Simulation summary

crystal & symmetry & method & result \\
\hline
ZrNaRbBr$_6$ & P$\bar{3}$1c, #163 & r2SCAN+rVV10 shifted to the HSE06 gap & long-wavelength limit of the optical refractive index n$_∞$ 1.80; ε$_∞$ 3.25; n at 589 nm 1.86; long-wavelength refractive-index anisotropy 0.003; birefringence at 589 nm 0.004; V$_d$ 18 \\
alpha-Ta$_3$P & - & r2SCAN meta-GGA & PDOS(E$_F$) of tantalum 5d orbitals per eV per atom of Ta 0.58; PDOS(E$_F$) of phosphorus 3p orbitals per eV per atom of P 0.067 \\
HfNp$_3$K$_3$S$_8$ & R$\bar{3}$m, #166 & r2SCAN+rVV10 & cell volume per atom 28 A^3/atom \\
geminite (CuHAsO$_4$·H$_2$O) & - & r2SCAN+U+rVV10 & d$_{NN}$(H–O) 0.97 Å; d$_{NN}$(As–O) 1.66 Å; d$_{NN}$(Cu–O) 1.93 Å \\
Ga$_3$Au$_8$La$_3$ & C2/m, #12 & r2SCAN meta-GGA & single-crystal elastic constant C46 -5.3 GPa \\
Ga$_2$Ir$_2$Y & I4/mmm, #139 & r2SCAN meta-GGA & principal EFG component V$_{zz}$ at the Y site -8.61 ×10²¹ V/m²; η of the EFG at Y 0.00; principal EFG component V$_{zz}$ at the Ga site 2.12 ×10²¹ V/m²; η of the EFG at Ga 0.00; Ga quadrupolar coupling constant C$_Q$ (absolute value) 8.76 MHz; frequency of the uppermost Ga NQR line 4.38 MHz \\
In$_2$CoTi$_6$ & P$\bar{6}$2m, #189 & r2SCAN meta-GGA & cell volume per atom 18 A^3/atom \\
Al$_2$GaMgBa & Imm2, #44 & r2SCAN meta-GGA & ρ × λ (worst axis) 32.5 ×10⁻¹⁶ Ω m² \\
Sc5Ir6In & Immm & r2SCAN meta-GGA & average Bader charge of Sc 1.64 e; average Bader charge of Ir -1.48 e; average Bader charge of In 0.70 e \\
SnSr$_4$Te$_5$ & I4, #79 & r2SCAN+rVV10 & basal-plane hole effective mass 5.5 m_0; effective mass of holes in the c direction 0.19 m_0 \\
GaCoEr & Pnma, #62 & r2SCAN meta-GGA & ρ × λ (worst axis) 38.5 ×10⁻¹⁶ Ω m² \\
CsSbBr$_6$ & C2/m, #12 & r2SCAN+rVV10 & principal EFG component V$_{zz}$ at the Cs site 5.91 ×10²¹ V/m²; η of the EFG at Cs 0.42; Cs quadrupolar coupling constant C$_Q$ (absolute value) 0.490 MHz; frequency of the uppermost Cs NQR line 0.103 MHz; principal EFG component V$_{zz}$ at the Sb site 2.68 ×10²¹ V/m²; η of the EFG at Sb 0.10 \\